First-principles data

Crystal & Space group & System & Functional & Substitution energy [eV] \\
\hline
Sr3BSbO3 & P63/mmc & Se substituting for Sb, site fraction 1/6 & PBEsol & -0.17 \\